Simulation summary

Q: What does HSE06 give for orthorhombic LaIrNi (Imma)?
A: The lowest q = 0 optical phonon frequency ν_opt (minus sign if imaginary) is 79.36 cm⁻¹.

Q: What does PET-MAD-S 1.6 (machine-learned potential) give for trigonal MgHg2Zn3S6 (P3m1) (at 2 gigapascals)?
A: The lowest q = 0 optical phonon frequency ν_opt (minus sign if imaginary) is 18.89 cm⁻¹.

Q: What does PET-OMat-S (machine-learned potential) give for Fe5Pt (Cmmm)?
A: The lowest q = 0 optical phonon frequency ν_opt (minus sign if imaginary) is 121.9 cm⁻¹.

Q: What does r2SCAN give for C49 zirconium disilicide (uniaxial strain ∥ [100]: +3%)?
A: The lowest q = 0 optical phonon frequency ν_opt (minus sign if imaginary) is 144.6 cm⁻¹.

Task: estimate the PET-MAD-S 1.6 (machine-learned potential) result for La2Rh2Ag (P2/m) (+2.4% biaxial strain in the (001) plane, other dimensions held).
Answer: lowest q = 0 optical phonon frequency ν_opt (minus sign if imaginary) 48.67 cm⁻¹

Q: What does SevenNet-l3i5+D3(BJ) (machine-learned potential) give for orthorhombic Al2NP (Pmc2_1)?
A: The lowest q = 0 optical phonon frequency ν_opt (minus sign if imaginary) is 100.7 cm⁻¹.

Task: estimate the optPBE-vdW result for orthorhombic ScRuNiZn (Pmmm).
Answer: lowest q = 0 optical phonon frequency ν_opt (minus sign if imaginary) 117.1 cm⁻¹

Task: estimate the SevenNet-0 (machine-learned potential) result for hexagonal Zr2N2Te (P6_3/mmc) (at 10 gigapascals).
Answer: lowest q = 0 optical phonon frequency ν_opt (minus sign if imaginary) 68.98 cm⁻¹

Q: What does SevenNet-0 (machine-learned potential) give for orthorhombic CoNi3Cu2Sn2 (Fmmm)?
A: The lowest q = 0 optical phonon frequency ν_opt (minus sign if imaginary) is 36.92 cm⁻¹.

Task: estimate the SevenNet-0 (machine-learned potential) result for hexagonal NbPdGa (P6_3/mmc).
Answer: lowest q = 0 optical phonon frequency ν_opt (minus sign if imaginary) 71.40 cm⁻¹

Q: What does PBEsol give for Mg2AgInSe4 (I-42m) (+1.5% biaxial strain in the (100) plane, other dimensions held)?
A: The lowest q = 0 optical phonon frequency ν_opt (minus sign if imaginary) is 46.99 cm⁻¹.

Task: estimate the rVV10 result for Al2Si (P-3m1).
Answer: lowest q = 0 optical phonon frequency ν_opt (minus sign if imaginary) 175.4 cm⁻¹

Task: estimate the PET-OMat-S (machine-learned potential) result for trigonal TlMgYCl6 (P312).
Answer: lowest q = 0 optical phonon frequency ν_opt (minus sign if imaginary) 33.40 cm⁻¹

Q: What does PET-OMat-S (machine-learned potential) give for hexagonal dicobalt germanide?
A: The lowest q = 0 optical phonon frequency ν_opt (minus sign if imaginary) is 74.00 cm⁻¹.

Task: estimate the PET-OMAD-S (machine-learned potential) result for Ba2TlSbO6 (I4/m) (at 4 GPa).
Answer: lowest q = 0 optical phonon frequency ν_opt (minus sign if imaginary) 45.02 cm⁻¹

Q: What does PBEsol give for orthorhombic ordered BaSe0.25Te0.75 (Pmmm) (at 1.5 gigapascals)?
A: The lowest q = 0 optical phonon frequency ν_opt (minus sign if imaginary) is 40.46 cm⁻¹, the direction-averaged optical dielectric constant is 6.300 and the isotropically averaged refractive index n(λ → ∞) is 2.510.

Task: estimate the r2SCAN result for monoclinic ordered Zn0.2Hg0.8S0.2Se0.2Te0.6 (Cm) (lattice fixed to that of CdHg4SSeTe3).
Answer: lowest q = 0 optical phonon frequency ν_opt (minus sign if imaginary) 17.95 cm⁻¹

Q: What does PBEsol give for tetragonal In2BPSb2 (I-4m2)?
A: The lowest q = 0 optical phonon frequency ν_opt (minus sign if imaginary) is 28.54 cm⁻¹.

Q: What does r2SCAN give for TaZrCrMo3 (R3m)?
A: The lowest q = 0 optical phonon frequency ν_opt (minus sign if imaginary) is 129.9 cm⁻¹.

Task: estimate the LC-ωPBE result for monoclinic ordered In0.4Sc0.6N (C2/m).
Answer: lowest q = 0 optical phonon frequency ν_opt (minus sign if imaginary) 135.7 cm⁻¹

Q: What does SevenNet-l3i5 (machine-learned potential) give for Ti2CuAg3 (P-6m2) (+1.5% biaxial strain in the (11-20) plane)?
A: The lowest q = 0 optical phonon frequency ν_opt (minus sign if imaginary) is -44.59 cm⁻¹.

Q: What does rVV10 give for Hf3SSe2Te3 (P3m1) (-1.5% biaxial strain in the (0001) plane)?
A: The lowest q = 0 optical phonon frequency ν_opt (minus sign if imaginary) is 17.84 cm⁻¹.

Task: estimate the r2SCAN+D3(BJ) result for monoclinic ordered In2Se2.5S0.5 (Cm) (uniaxial strain ∥ [010]: +2.4%).
Answer: lowest q = 0 optical phonon frequency ν_opt (minus sign if imaginary) -25.10 cm⁻¹

Task: estimate the PET-OMAD-S (machine-learned potential) result for orthorhombic TiCu3 (Pmmn) (under uniaxial strain of -1.5% in the [100] direction, other dimensions fixed).
Answer: lowest q = 0 optical phonon frequency ν_opt (minus sign if imaginary) 108.4 cm⁻¹

Task: estimate the PBEsol result for KSrMg4 (F-43m).
Answer: lowest q = 0 optical phonon frequency ν_opt (minus sign if imaginary) 104.1 cm⁻¹, λep 0.374 and electron mean free path (EMFP) at room temperature 8.303 nm

Q: What does PET-OMat-S (machine-learned potential) give for tetragonal LaCoP (I4_1md) ((001) biaxial strain, ε = -0.8%)?
A: The lowest q = 0 optical phonon frequency ν_opt (minus sign if imaginary) is 85.40 cm⁻¹.

Q: What does PBEsol give for tetragonal ordered Sr2LaAl0.5In0.5O (I4/mmm)?
A: The lowest q = 0 optical phonon frequency ν_opt (minus sign if imaginary) is -31.81 cm⁻¹.

Task: estimate the r2SCAN result for tetragonal germanium disulfide (GeS2) (I-42d) ((001) biaxial strain, ε = -1.5%).
Answer: lowest q = 0 optical phonon frequency ν_opt (minus sign if imaginary) 102.7 cm⁻¹

Q: What does HSE06 give for Cs2ZrCl6 (P-3m1)?
A: The lowest q = 0 optical phonon frequency ν_opt (minus sign if imaginary) is 35.00 cm⁻¹.

Q: What does PET-MAD-S 1.6 (machine-learned potential) give for RbAgF5 (C2/m)?
A: The lowest q = 0 optical phonon frequency ν_opt (minus sign if imaginary) is 85.67 cm⁻¹.

Q: What does PBEsol give for hexagonal Ta2ZrN3 (P-62c)?
A: The lowest q = 0 optical phonon frequency ν_opt (minus sign if imaginary) is 143.3 cm⁻¹, the phonon-limited in-plane resistivity ρab at room temperature is 28.12 μΩ·cm, the c-axis electron-phonon resistivity at room temperature is 17.23 μΩ·cm, the λep is 0.293 and the electron mean free path (EMFP) at room temperature is 9.787 nm.

Task: estimate the r2SCAN result for orthorhombic Pd9AlIn2 (Immm).
Answer: lowest q = 0 optical phonon frequency ν_opt (minus sign if imaginary) 64.51 cm⁻¹